Q: What does r²SCAN+rVV10 give for GaN (wurtzite) ((0001) film at 0% biaxial strain, single domain) (remark: not checked against measurements)?
A: The piezoelectric tensor element e33 is 0.79 C/m², the piezoelectric tensor element e31 is -0.44 C/m², the piezoelectric tensor element e15 is -0.31 C/m² and the e31,f is -0.63 C/m².

Task: estimate the GGA-PBEsol result for wz-GaN with a cation-site In concentration of 16.7% ((0001) film at -3% biaxial strain, one quasi-random Ga40In8N48 cell, single domain) (remark: not checked against measurements).
Answer: piezoelectric tensor element e33 0.51 C/m², piezoelectric tensor element e31 -0.75 C/m², piezoelectric tensor element e15 -0.48 C/m² and e31,f -0.89 C/m²

Task: estimate the GGA-PBEsol result for wz-ZnO with a cation-site Ca concentration of 25% ((0001) film at +1% biaxial strain, one quasi-random Zn36Ca12O48 cell, single domain) (remark: not checked against measurements).
Answer: piezoelectric tensor element e33 1.87 C/m², piezoelectric tensor element e31 -0.56 C/m², piezoelectric tensor element e15 -0.38 C/m² and e31,f -1.96 C/m²

Task: estimate the r²SCAN+rVV10 result for La-doped polar orthorhombic HfO₂ (Pca2₁) with La on 6.25% of cation sites and charge-compensating vacancies on 1.56% of O sites ((001) film at -2% biaxial strain, one quasi-random Hf30La2O63 cell, single domain, axis 1 the long one and 3 along the polarization as counted from fluorite) (remark: not checked against measurements).
Answer: piezoelectric tensor element e33 -0.87 C/m², piezoelectric tensor element e31 -1.01 C/m², piezoelectric tensor element e32 -1.63 C/m², piezoelectric tensor element e15 -0.05 C/m² and piezoelectric tensor element e24 0.74 C/m²

Task: estimate the r²SCAN result for Mn-doped polar orthorhombic HfO₂ (Pca2₁) with Mn on 3.12% of cation sites and charge-compensating vacancies on 1.56% of O sites (stress-free, one quasi-random Hf31MnO63 cell, single domain, axis 1 the long one and 3 along the polarization as counted from fluorite) (remark: not checked against measurements).
Answer: piezoelectric tensor element e33 -1.15 C/m², piezoelectric tensor element e31 -1.69 C/m², piezoelectric tensor element e32 -1.42 C/m², piezoelectric tensor element e15 -0.27 C/m² and piezoelectric tensor element e24 0.59 C/m²

Q: What does DFT-LDA give for wz-AlN with a cation-site Sc concentration of 33.3% (stress-free, one quasi-random Al32Sc16N48 cell, single domain)?
A: The piezoelectric tensor element e33 is 2.85 C/m², the piezoelectric tensor element e31 is -0.83 C/m², the piezoelectric tensor element e15 is -0.26 C/m² and the e31,f is -2.99 C/m².

Q: What does DFT-LDA give for AlN (wurtzite), Si content 6.25% of cation sites, compensating cation vacancies 2.08% of cation sites ((0001) film at -3% biaxial strain, one quasi-random Al44Si3N48 cell, single domain) (remark: not checked against measurements)?
A: The piezoelectric tensor element e33 is 1.15 C/m², the piezoelectric tensor element e31 is -0.81 C/m², the piezoelectric tensor element e15 is -0.59 C/m² and the e31,f is -1.10 C/m².

Q: What does GGA-PBEsol give for wz-AlN with a cation-site B concentration of 6.25% (stress-free, one quasi-random Al45B3N48 cell, single domain) (remark: not checked against measurements)?
A: The piezoelectric tensor element e33 is 1.53 C/m², the piezoelectric tensor element e31 is -0.61 C/m², the piezoelectric tensor element e15 is -0.30 C/m² and the e31,f is -1.07 C/m².

Task: estimate the DFT-LDA result for Mg-Zr co-doped wurtzite GaN with 16.7% Mg and 16.7% Zr on the cation sites ((0001) film at +2% biaxial strain, one quasi-random Ga32Mg8Zr8N48 cell, single domain) (remark: not checked against measurements).
Answer: piezoelectric tensor element e33 2.62 C/m², piezoelectric tensor element e31 -0.42 C/m², piezoelectric tensor element e15 -0.20 C/m² and e31,f -1.84 C/m²

Task: estimate the GGA-PBEsol result for wz-AlN with a cation-site Sc concentration of 25% ((0001) film at -3% biaxial strain, one quasi-random Al36Sc12N48 cell, single domain) (remark: not checked against measurements).
Answer: piezoelectric tensor element e33 1.43 C/m², piezoelectric tensor element e31 -0.80 C/m², piezoelectric tensor element e15 -0.51 C/m² and e31,f -1.43 C/m²

Q: What does GGA-PBEsol give for Ti-doped polar orthorhombic Hf₀.₅Zr₀.₅O₂ (Pca2₁) with Ti on 6.25% of cation sites ((001) film at +3% biaxial strain, one quasi-random Hf15Zr15Ti2O64 cell, single domain, axis 1 the long one and 3 along the polarization as counted from fluorite) (remark: not checked against measurements)?
A: The piezoelectric tensor element e33 is -2.66 C/m², the piezoelectric tensor element e31 is -4.71 C/m², the piezoelectric tensor element e32 is -2.62 C/m², the piezoelectric tensor element e15 is -1.02 C/m² and the piezoelectric tensor element e24 is 0.38 C/m².

Q: What does r²SCAN give for Lu-doped polar orthorhombic Hf₀.₅Zr₀.₅O₂ (Pca2₁) with Lu on 12.5% of cation sites and charge-compensating vacancies on 3.12% of O sites (stress-free, one quasi-random Hf14Zr14Lu4O62 cell, single domain, axis 1 the long one and 3 along the polarization as counted from fluorite) (remark: not checked against measurements; functionals disagree widely)?
A: The piezoelectric tensor element e33 is -0.47 C/m².